Compound; Case; Functional; Remark; Result
wet-etch step in which aqueous HF2⁻ breaks the In-O bond of the In2O3 cluster model In(OH)2(H2O)-OIn(OH)2(H2O); 3 additional explicit H₂O, etchant at 1 mol L⁻¹, path starting with binding of the new group at the metal center; ωB97M-V/SMD//B3LYP-D4; "this method missed its lab check; includes the metal's uptake of water; the metal may hold too few waters; forms with a further bridge, which can be much lower, were left out"; electronic energy of the product complex relative to the isolated reactants -132.4 kJ/mol
an isolated pair of neutral Cu and Xe atoms; lowest electronic state found, relative to the separate atoms; scalar-relativistic MP2; not checked against measurements; "interaction energy at a separation of 0.3 Å 9475.3 eV; interaction energy at a separation of 0.5 Å 2267.8 eV; interaction energy at a separation of 0.9 Å 269.7 eV; interaction energy at a separation of 1 Å 165.2 eV; interaction energy at a separation of 1.1 Å 103.4 eV; interaction energy at a separation of 1.2 Å 65.98 eV"
low-density non-crystalline InGaZnO4 (mass density 5.24 g/cm³); "O atom (bonded to 2 In and 1 Zn; to 2 In and 2 Zn without the defect; 1.92 Å from the defect) at interstitial H (charge +1; as a hydroxyl; nearest metals Zn at 2.6 Å, Zn at 2.6 Å, In at 2.8 Å, In at 2.9 Å and Ga at 3.2 Å)"; r2SCAN; "such values missed their lab check; a learned potential made the glass"; "¹⁷O quadrupole coupling C_Q (eQV_zz/h) 2.71 MHz; asymmetry parameter η of the electric field gradient tensor 0.50"
organosilicate glass (SiCOH) with 25% of the bridging O atoms replaced by CH2 (Si32C16O48H32 supercell); one NH3 molecule, at the saddle point, passing through a ring of 8 Si, 3 C and 5 O at one cell's bottleneck, centered 2.3 Å from the nearest atom of the glass before gas insertion, closest approach H to H 1.88 Å; r²SCAN+rVV10; the glass is a bond-switching model; "net Bader charge on the molecule 0.00 e; maximum intramolecular bond length d_max 1.019 Å; displacement of the most displaced atom of the amorphous host 0.47 Å; host strain energy 0.26 eV"
6-atom Ag cluster on bare β-Si3N4(0001); most stable isomer lying flat on the surface; r²SCAN+rVV10; "the surface is metastable, as it has a lower form; the flat form isn't level"; "smallest Ag-Ag separation within the cluster 2.69 Å; d_min(Si_surf) 2.48 Å; sum of the Bader charges of the cluster atoms 0.86 e; net spin magnetisation of the cluster by Hirshfeld partitioning 0.0 μ_B; cluster adhesion energy referenced to the unrelaxed gas-phase cluster in its supported shape (positive means bound) 7.56 eV"
amorphous Al2O3 with 7.2 OH per nm²; full inhibitor layer of ethanethiol (bound by EtSH + OH* → C2H5S* + H2O), 1.11 nm² cell, 4.5 molecules per nm²; ωB97M-V//r²SCAN+rVV10; "r2SCAN+rVV10 missed its lab check on layers' densities and losses; one patch of a glass that a learned potential made; the full layer is unfavourable at 200 °C and 100 Pa; the slab has a lower form"; "reaction energy per molecule, averaged over the layer 0.16 eV; ΔE_r of re-attaching the weakest-held molecule 0.07 eV"
5-layer stack of WSe2 in AbA BcB CaC AbA CaC stacking; bottom-up stacking notation, uppercase anions; r²SCAN+rVV10; not checked against measurements; "⟨φ⟩_2 − ⟨φ⟩_1 (layer averages of the electrostatic potential at the atoms, numbered from the lowest layer) -40.2 mV; number of electrons transferred per unit area from layer 1 to layer 2 above it 1.34 ×10¹² cm⁻²; ⟨φ⟩_3 − ⟨φ⟩_2 (layer averages of the electrostatic potential at the atoms, numbered from the lowest layer) -48.6 mV; number of electrons transferred per unit area from layer 2 to layer 3 above it 1.44 ×10¹² cm⁻²; ⟨φ⟩_4 − ⟨φ⟩_3 (layer averages of the electrostatic potential at the atoms, numbered from the lowest layer) -47.7 mV; number of electrons transferred per unit area from layer 3 to layer 4 above it 1.46 ×10¹² cm⁻²"
the gas-phase reaction AlMe2(SiH3) → AlMe2 + SiH3; -; CCSD(T)//PBE0-D3(BJ); not checked against measurements; bond dissociation enthalpy at 298 K 294.6 kJ/mol
HfO2 (polar orthorhombic, No. 29) doped with Y and Nb on 6.25% and 6.25% of the cation sites respectively; mechanically free, single Hf28Y2Nb2O64 SQS, monodomain, long axis as 1, polarization as 3, sign of P taken from the fluorite reference; LDA; not checked against measurements; "d33 piezoelectric coefficient -2.7 pm/V; d31 piezoelectric coefficient -1.6 pm/V; d32 piezoelectric coefficient -1.8 pm/V; d15 piezoelectric coefficient -1.7 pm/V; d24 piezoelectric coefficient 8.2 pm/V; d33,f (clamped film, along c) -3.90 pm/V"
gas-phase ion-pair formation e⁻ + BF3(thf) → BF2(thf)⁺ + F⁻ + e⁻; thf: tetrahydrofuran; B2GP-PLYP-D3(BJ)//ωB97X-D3(BJ); not checked against measurements; thermodynamic threshold (T = 0 K) 8.57 eV
cubic In2O3; bismuth replacing indium, 6-fold O-coordinated In site, mean distance 2.19 Å, total magnetic moment 1 μB for q = +1 and 0 μB for q = 0; DD-r²SCAN; "the host also self-traps holes; such values missed their lab check"; "vertical emission energy for radiative hole capture at charge state 0 1.39 eV; Franck-Condon photoionization energy for hole release from charge +1 3.02 eV"
Ta_3 on single-layer WS2; minimum-energy piled-up or vertical arrangement; r²SCAN+rVV10; -; "smallest Ta-Ta separation within the cluster 2.55 Å; d_min(S_surf) 2.30 Å; sum of the Bader charges of the cluster atoms 1.68 e; net spin magnetisation of the cluster by Hirshfeld partitioning 1.1 μ_B; cluster adhesion energy referenced to the unrelaxed gas-phase cluster in its supported shape (positive means bound) 3.80 eV"
freestanding HfO2 membrane with (111) faces and 5 cation layers, derived from the centrosymmetric Pbcn polymorph; indexed in a 4.9 × 5.7 × 5.2 Å basis, double-sided H2O adsorption, 4 per side per 48 Å² cell; r²SCAN+rVV10; "not checked against measurements; some molecules are loosely bound and turn easily; sensitive to the arrangement of H"; "average bond length d_avg of O coordinated to 2 metal atoms at the surface with higher E_vac 1.97 Å; mean Bader charge q_B of oxygen with 2 cation neighbours at the face where the vacuum level is higher -1.26 e; average bond length d_avg of O coordinated to 3 metal atoms at the surface with higher E_vac 2.10 Å; mean Bader charge q_B of oxygen with 3 cation neighbours at the face where the vacuum level is higher -1.34 e; average bond length of 1-fold cation-coordinated OH at the termination with the higher vacuum level 2.07 Å; mean q_Bader of OH bound to 1 cation (face with higher E_vac) -0.68 e"
amorphous Ga-Zn oxide (Ga:Zn = 1:2); "Zn atom (neighbours O at 1.87, 1.94 and 1.95 Å; nearest metal Ga at 2.74 Å; 2.77 Å from the defect) at interstitial H (charge 0; as a hydroxyl; nearest metals Ga at 2.4 Å, Zn at 2.5 Å, Ga at 2.6 Å, Zn at 2.7 Å and Zn at 2.8 Å)"; r2SCAN; "not checked against measurements; a learned potential made the glass; the isotropic part lacks core polarization; this form is never the stable one in HSE06"; "⁶⁷Zn isotropic hf coupling 72.1 MHz; principal ⁶⁷Zn HFCC (smallest in magnitude) 62.8 MHz; ⁶⁷Zn hyperfine tensor eigenvalue of second-largest magnitude 68.0 MHz; principal ⁶⁷Zn hyperfine coupling constant of largest magnitude 85.6 MHz"
a-SiO2 with a surface OH coverage of 4.1 per nm²; "reaction O-[C3H9Si]* + RuCp2 → O-Ru(C5H5)* + [C3H9Si]C5H5 (RuCp2 = bis(cyclopentadienyl)ruthenium) at a full inhibitor layer of (dimethylamino)trimethylsilane (bound by SiMe3(NMe2) + H* → SiC3H9* + C2H7N; 2.8 per nm²), 1.45 nm² supercell"; optB88-vdW//r²SCAN+rVV10; "not checked against measurements; a higher saddle may lie on the way; one patch of a glass that a learned potential made; the slab has a lower form"; "E_TS − E(separated reactants) 3.23 eV; activation energy from the adsorbed state 3.95 eV"
Si(110) surface with all other sites capped by H; "band of the bend of SiH bonded to Si (mixed with the bend of SiH bonded to three Si; one mode per cell) at the reacting site after the step SiH2CH3* → SiH* + CH4(g) (at two bonded surface atoms (Si-SiH2CH3 and Si-H)), cell area 1.3 nm²"; PBEsol; "not checked against measurements; the product may have lower forms"; IR band intensity per simulation cell (electric field along the surface normal) 0.0 km/mol
a Si dangling bond (backed by three C) near the interface of SiO2 on the polar faces of 4H-SiC (model 3); 0.6 Å into the 4H-SiC from interface 1, the Si face, (0001), of 4H-SiC against SiO2, total charge 0, reaction: Si• + H2 → Si-H + H; r²SCAN + harmonic transition-state theory; "one path at one site in one model; the released atom ends up bonded, not free; the reactants have a lower arrangement; only H's modes are counted; no tunnelling; the same calculation in HSE06 missed its lab check"; "hydrogen/deuterium rate ratio of the forward reaction at 125 °C 3.8; hydrogen/deuterium rate ratio of the forward reaction at 400 °C 2.7"
Ga2O3(010) (β phase, bare surface); reaction Ga* + B(CH3)3(g) → [1 B in Ga's place]* + Ga(CH3)3(g) at a top Ga atom (originally bonded to 3 O), 1.37 nm² surface cell; r²SCAN+rVV10; "not checked against measurements; the surface is metastable, as it has a lower form"; ΔE_conv -0.87 eV
Rh(111) slab with adsorbed atomic H; -; rev-vdW-DF2; -; "Bader net charge Q_ads -0.17 e; adsorbate-induced work function change, one adsorbate per 1.01 nm² 0.01 eV; maximum harmonic vibrational wavenumber of the adsorbate 1079 cm^-1"
substitutional F at the O site in a-InGaZnO with In:Ga:Zn = 2:1:3; on a fourfold-coordinated O site with Zn (1.94, 1.97 Å) and In (2.12, 2.27 Å) neighbors in the defect-free host; r2SCAN; "a learned potential made the glass; not checked against measurements; one site in one model; in a larger cell the conduction band may take its electrons; the ion has left its site, so it's more like an interstitial near a neutral vacancy"; (−/+) thermodynamic transition level below the conduction band edge -0.72 eV
the gas-phase ligand exchange Rh(acac)(cod) + Al(CH3)3 → Rh(CH3)(cod) + Al(acac)(CH3)2; acac: acetylacetonate, cod: 1,5-cyclooctadiene; ωB97X-D3(BJ); -; "length of the reacting Rh–O bond in the first reactant 2.05 Å; Mayer bond order of the reacting Rh-O bond in the first reactant 0.70; net charge on the Rh atom in reactant 1 by Hirshfeld partitioning 0.34 e; internuclear distance of the reacting Al–C bond in the second reactant 1.96 Å; Mayer bond order of the reacting Al-C bond in the second reactant 1.05; Hirshfeld (stockholder) charge of aluminum in the second reactant 0.59 e"
bare Ru(0001); "reaction Ru(cymene)(chd) → C16H21Ru* + H* (by C-H scission; Ru(cymene)(chd) = (1,3-cyclohexadiene)(p-cymene)ruthenium) at a full inhibitor layer of butanethiol (bound by BuSH → C4H9S* + ½ H2; 5.7 per nm²), 1.57 nm² cell"; rev-vdW-DF2//r²SCAN+rVV10; "not checked against measurements; from a constrained structure, not a true saddle"; "E_TS − E(separated reactants) 6.53 eV; activation energy from the adsorbed state 7.12 eV; E_TS(inhibited) − E_TS(uninhibited), each at its best site 8.36 eV"
the reaction MoH2(cyclo[CCHCHCHCH])(Cp)* → MoH2(Cp)* + cyclo[CCHCHCHCH]* on Mo(110); -; r²SCAN+rVV10//rev-vdW-DF2; the same calculation in rev-vdW-DF2 missed its lab check; activation energy from the adsorbed reactant 0.81 eV
CH2CHCCH on Co/Si-terminated CoSi2(110); -; r²SCAN+rVV10//rev-vdW-DF2; the same calculation in rev-vdW-DF2 missed its lab check on binding energies; "adsorption Gibbs free energy ΔG_ads(T, p) at T = 200 °C and p = 10 Pa, harmonic approximation -1.61 eV; adsorption Gibbs free energy ΔG_ads(T, p) at T = 300 °C and p = 10 Pa, harmonic approximation -1.30 eV; adsorption Gibbs free energy ΔG_ads(T, p) at T = 400 °C and p = 10 Pa, harmonic approximation -1.00 eV"